DFT results

BaCaAg2As2 [P-3m1], -1% biaxial strain in the (11-20) plane
functional: BEEF-vdW
wavenumber of the lowest-lying optical phonon at the Brillouin zone centre (negative if imaginary): 35.28 cm-1

Ir$_{3}$Zn [Pmmm, #47]
functional: GGA-PBEsol
Poisson's ratio (Voigt–Reuss–Hill average): 0.312
polycrystalline longitudinal sound velocity: 4.968 km/s
v$_{t}$ (polycrystal): 2.594 km/s
Θ$_{D}$ (elastic): 359.7 K

Li$_{2}$ZnSnS$_{2}$Se$_{2}$ [C2, #5]
functional: GGA-PBEsol
formation energy per atom: -0.84 eV/atom

HfLu$_{2}$Au [P4/mmm, #123]
functional: r²SCAN
wavenumber of the lowest-lying optical phonon at the Brillouin zone centre (negative if imaginary): 73.31 cm-1

ZnHg$_{2}$SeTe$_{2}$ [P3m1, #156]
functional: r²SCAN
wavenumber of the lowest-lying optical phonon at the Brillouin zone centre (negative if imaginary): 20.08 cm-1
directionally averaged lattice thermal conductivity κ$_{L}$ at 300 K: 1.041 W/(m K)
c-axis lattice thermal conductivity at 300 K: 0.853 W/(m K)
average κ$_{L}$ at 300 K (isotopically pure): 1.046 W/(m K)

Zr$_{3}$MoSi$_{2}$ [Fmm2, #42]
functional: MACE-MPA-0 (machine-learned potential)
remark: without LO-TO splitting
maximum zone-center phonon frequency (no LO-TO splitting): 239 cm-1

ordered InAs$_{0.4}$Sb$_{0.6}$ [Imm2, #44]
functional: DFT-LDA
V/N: 31.4 A^3/atom

Mg$_{2}$Pb$_{2}$SnS$_{5}$ [R3m, #160], under 2 GPa pressure
functional: optB86b-vdW
theoretical bandgap energy: 0.25 eV

TiVMo2O6 [R3], +3.6% biaxial strain in the (0001) plane, other dimensions held
functional: PET-OMat-S (machine-learned potential)
wavenumber of the lowest-lying optical phonon at the Brillouin zone centre (negative if imaginary): 145.1 cm-1

TaNi$_{2}$Sn [Fm$\bar{3}$m, #225]
functional: LDA (VWN)
mean density of states in a window of roughly ±0.2 eV centred on E$_{F}$: 0.483 states/eV per atom
average band velocity magnitude at E$_{F}$: 4.588 10⁵ m/s

Cu$_{3}$AlGa$_{2}$O$_{6}$ [C2/m, #12]
functional: MACE-MPA-0 (machine-learned potential)
wavenumber of the lowest-lying optical phonon at the Brillouin zone centre (negative if imaginary): 85.28 cm-1

Y$_{2}$Sc$_{2}$AlN$_{5}$ [R3m, #160], uniaxial strain ε = +1% along [1$\bar{1}$00]
functional: revTPSS
remark: doubtful: the gap is so narrow that the bands may be crossed or inverted
theoretical bandgap energy: 0.11 eV

NbV$_{3}$Au$_{4}$ [I4/mmm, #139]
functional: HSE
mean density of states in a window of roughly ±0.4 eV centred on E$_{F}$: 0.403 states/eV per atom
spin polarization near the Fermi level: -21.81 %
Voigt–Reuss–Hill shear modulus: 51.01 GPa
E$_{VRH}$: 132.5 GPa
maximum phonon frequency at Γ (simulation cell): 239.6 cm-1
largest single-site spin moment (m$_{max}$): 2.708 Bohr magnetons

TaPd$_{2}$Ni [P4/mmm, #123]
functional: vdW-DF2
magnetic moment: 0.17 μB/atom

ordered Al$_{0.75}$Ga$_{0.25}$P$_{0.75}$As$_{0.25}$ [Pmm2, #25]
functional: r²SCAN+D3(BJ)-ATM
static relative permittivity: 10.1

PbZn$_{2}$Te$_{3}$ [Imm2, #44], constrained to the HgZn$_{2}$Te$_{3}$ lattice
functional: GLLB-SC
theoretical bandgap energy: 1.39 eV

Y$_{3}$IrZn$_{2}$ [P4/mmm, #123]
functional: MACE-MPA-0 (machine-learned potential)
C$_{44}$: 42.62 GPa
Poisson's ratio (Voigt–Reuss–Hill average): 0.293
polycrystalline longitudinal sound velocity: 4.052 km/s
v$_{t}$ (polycrystal): 2.192 km/s
Θ$_{D}$ (elastic): 260.3 K

Ca$_{2}$AgZn$_{2}$ [Immm, #71]
functional: r²SCAN
resistivity ρ at 300 K: 15.4 μΩ-cm

AgInS2 [R3m]
functional: HSE
theoretical bandgap energy: 0.00 eV
measured: AgInS2 (chalcopyrite, I-42d): band gap 1.87 eV (direct)

In6PSb5 [C222], +6.75% shear strain between [100] and [010]
functional: r²SCAN
average nearest-neighbour interatomic distance: 2.723 Å
distance from phosphorus to the closest atom in its first coordination shell: 2.595 Å
longest P bond length in the first coordination shell: 2.632 Å

InAl$_{4}$NAs$_{4}$ [Imm2, #44]
functional: HSE
remark: without LO-TO splitting
maximum zone-center phonon frequency (no LO-TO splitting): 483 cm-1

Sc2In2S [R-3m]
functional: DFT-LDA
wavenumber of the lowest-lying optical phonon at the Brillouin zone centre (negative if imaginary): 50.60 cm-1

AgAl$_{5}$ [Pmmm, #47]
functional: r²SCAN
cell length a: 2.839 Å
lattice constant b: 3.990 Å
c lattice constant: 8.565 Å
ρ: 4.155 g/cm^3
average nearest-neighbour interatomic distance: 2.827 Å

Y$_{3}$AgZn$_{2}$ [P4/mmm, #123]
functional: HSE
theoretical bandgap energy: 0.00 eV